A Ga atom (with a share of the trapped electrons; neighbours O at 1.93, 1.93 and 1.94 Å; nearest metal Zn at 2.47 Å; 1.46 Å from the defect) at an O vacancy (charge 0; the missing O was bonded to 2 Ga and 1 Zn; nearest metals Zn at 1.3 Å, Ga at 1.5 Å, Ga at 2.9 Å, Ga at 3.2 Å and Ga at 3.3 Å) in amorphous In-Ga-Zn oxide (In:Ga:Zn = 1:4:1) was studied in HSE06 on r²SCAN geometries (remark: such values missed their lab check; a learned potential made the glass), where its ⁷¹Ga C_Q equals -27.3 MHz and its asymmetry η_Q of the quadrupole coupling tensor equals 0.37.

A Ga atom (bonded to 4 O; 2.70 Å from the defect) at an O vacancy (charge +2; the missing O was bonded to 1 Ga and 2 Zn; nearest metals Zn at 2.0 Å, Zn at 2.7 Å, Ga at 2.7 Å, Zn at 2.8 Å and Zn at 3.0 Å) in amorphous Ga-Zn-O with Ga:Zn = 1:5 was studied in LAK on r²SCAN geometries (remark: such values missed their lab check; a learned potential made the glass; includes a lasting rearrangement of the glass), where its ⁷¹Ga C_Q equals 26.4 MHz.

Within HSE06 on r²SCAN geometries, a Ga atom (bonded to 5 O; 3.47 Å from the defect) at an O vacancy holding one H (charge -1; as H on metal; the missing O was bonded to 1 In and 2 Ga; nearest metals Ga at 1.3 Å, Ga at 2.0 Å, In at 2.2 Å, Ga at 3.5 Å and Ga at 3.6 Å) in amorphous In-Ga-O with In:Ga = 1:5 (remark: such values missed their lab check; a learned potential made the glass; metals trap two of the electrons, and in HSE06 such forms are almost never as stable as charge +1) is found to have a ⁷¹Ga C_Q of 11.1 MHz.

A Ga atom (bonded to 4 O; 3.81 Å from the defect) at an O vacancy holding one H (charge +1; as H on metal; the missing O was bonded to 2 Ga and 1 Zn; nearest metals Ga at 1.8 Å, Zn at 2.1 Å, Ga at 2.7 Å, Ga at 3.6 Å and Ga at 3.6 Å) in amorphous Ga-Zn-O with Ga:Zn = 2:1 was studied in HSE06 on r²SCAN geometries (remark: such values missed their lab check; a learned potential made the glass), where its ⁷¹Ga C_Q equals -12.9 MHz.

Within HSE06 on r²SCAN geometries, a Ga atom (neighbours O at 1.90, 1.90, 1.90 and 1.95 Å; H at 1.72 Å; nearest metal Ga at 2.98 Å; 1.72 Å from the defect) at interstitial H (charge -1; as H on metal; nearest metals Ga at 1.7 Å, In at 1.9 Å, In at 2.9 Å, In at 3.2 Å and Ga at 3.6 Å) in amorphous In-Ga oxide (In:Ga = 2:1) (remark: such values missed their lab check; a learned potential made the glass; usually not the lowest form at this charge) is found to have a ⁷¹Ga C_Q of 11.0 MHz and an asymmetry η_Q of the quadrupole coupling tensor of 0.77.

A Ga atom (bonded to 5 O; 2.46 Å from the defect) at interstitial H (charge +1; as a hydroxyl; nearest metals Ga at 2.5 Å, Ga at 2.5 Å, Ga at 2.7 Å, Ga at 2.9 Å and Ga at 3.1 Å) in amorphous Ga2O3 (a-Ga2O3) was studied in HSE06 on r²SCAN geometries (remark: such values missed their lab check; a learned potential made the glass), where its ⁷¹Ga C_Q equals 7.5 MHz.

A Ga atom (bonded to 4 O at 1.82 to 1.87 Å) in amorphous InGaZnO_x (In/Ga/Zn molar ratio 2/3/1) (non-defective cell, melt-quench realization 6) was studied in HSE06 on r²SCAN geometries (remark: such values missed their lab check; a learned potential made the glass), where its ⁷¹Ga C_Q equals 12.3 MHz.

Within r²SCAN, a Ga atom (bonded to 4 O; 2.88 Å from the defect) at an O vacancy (charge 0; the missing O was bonded to 3 Ga; nearest metals Ga at 1.6 Å, Ga at 1.7 Å, Ga at 2.3 Å, Ga at 2.9 Å and Ga at 3.1 Å) in amorphous In-Ga oxide (In:Ga = 1:2) (remark: such values missed their lab check; a learned potential made the glass) is found to have a ⁷¹Ga C_Q of -19.7 MHz and an asymmetry η_Q of the quadrupole coupling tensor of 0.70.

A Ga atom (bonded to 5 O; 3.73 Å from the defect) at interstitial H (charge +1; as a hydroxyl; nearest metals In at 2.6 Å, In at 2.6 Å, In at 2.6 Å, Zn at 2.7 Å and Zn at 3.0 Å) in amorphous InGaZnO4 (cooled at 3 K/ps) was studied in r²SCAN (remark: such values missed their lab check; a learned potential made the glass), where its ⁷¹Ga C_Q equals -6.2 MHz and its asymmetry η_Q of the quadrupole coupling tensor equals 0.69.

Within LAK on r²SCAN geometries, a Ga atom (bonded to 5 O; 3.41 Å from the defect) at an O vacancy (charge +2; the missing O was bonded to 1 In and 2 Ga; nearest metals In at 1.9 Å, Ga at 2.2 Å, Ga at 2.7 Å, Ga at 3.4 Å and Ga at 3.5 Å) in amorphous InGaZnO_x (In/Ga/Zn molar ratio 3/2/1) (remark: such values missed their lab check; a learned potential made the glass; includes a lasting rearrangement of the glass) is found to have a ⁷¹Ga C_Q of -19.3 MHz.

Within LAK on r²SCAN geometries, a Ga atom (with a share of the trapped electrons; neighbours O at 1.91, 1.93 and 1.94 Å; nearest metal Ga at 2.45 Å; 1.86 Å from the defect) at an O vacancy (charge 0; the missing O was bonded to 3 Ga; nearest metals Ga at 1.4 Å, Ga at 1.9 Å, Ga at 2.3 Å, In at 3.4 Å and Ga at 3.7 Å) in amorphous In-Ga-O with In:Ga = 1:1 (remark: such values missed their lab check; a learned potential made the glass) is found to have a ⁷¹Ga C_Q of -24.3 MHz and an asymmetry η_Q of the quadrupole coupling tensor of 0.49.

A Ga atom (bonded to 4 O; 2.54 Å from the defect) at an O vacancy (charge +2; the missing O was bonded to 1 In, 1 Ga and 2 Zn; nearest metals Ga at 2.5 Å, In at 2.6 Å, Zn at 2.6 Å, Zn at 3.4 Å and Ga at 3.5 Å) in amorphous InGaZnO_x (In/Ga/Zn molar ratio 1/2/1) was studied in LAK on r²SCAN geometries (remark: such values missed their lab check; a learned potential made the glass; the sign means little, as η is near 1), where its ⁷¹Ga C_Q equals 27.0 MHz.

A Ga atom (bonded to 5 O; 2.54 Å from the defect) at interstitial H (charge -1; as H on metal; nearest metals Ga at 1.6 Å, Ga at 2.5 Å, Zn at 2.7 Å, Ga at 2.8 Å and Zn at 3.0 Å) in amorphous Ga-Zn-O with Ga:Zn = 1:1 was studied in HSE06 on r²SCAN geometries (remark: such values missed their lab check; a learned potential made the glass; usually not the lowest form at this charge; includes a lasting rearrangement of the glass), where its ⁷¹Ga C_Q equals -10.5 MHz.

Within LAK on r²SCAN geometries, a Ga atom (bonded to 4 O; 3.24 Å from the defect) at interstitial H (charge -1; as a hydroxyl; nearest metals Ga at 2.3 Å, Ga at 2.6 Å, Ga at 2.7 Å, Zn at 3.0 Å and Ga at 3.2 Å) in amorphous Ga-Zn-O with Ga:Zn = 5:1 (remark: such values missed their lab check; a learned potential made the glass; metals trap two of the electrons; includes a lasting rearrangement of the glass) is found to have a ⁷¹Ga C_Q of 20.3 MHz.

Within r²SCAN, a Ga atom (bonded to 4 O at 1.84 to 1.88 Å) (the lower in coupling of 2 such) in amorphous InGaZnO_x (In/Ga/Zn molar ratio 1/1/4) (non-defective cell, melt-quench realization 6) (remark: such values missed their lab check; a learned potential made the glass) is found to have a ⁷¹Ga C_Q of 9.9 MHz and an asymmetry η_Q of the quadrupole coupling tensor of 0.83.

Within r²SCAN, a Ga atom (bonded to 4 O; 3.66 Å from the defect) at an O vacancy (charge 0; the missing O was bonded to 3 Ga; nearest metals Ga at 1.6 Å, Ga at 2.5 Å, Zn at 2.6 Å, Ga at 2.6 Å and Ga at 3.3 Å) in amorphous InGaZnO_x (In/Ga/Zn molar ratio 1/3/2) (remark: such values missed their lab check; a learned potential made the glass) is found to have a ⁷¹Ga C_Q of 9.1 MHz and an asymmetry η_Q of the quadrupole coupling tensor of 0.15.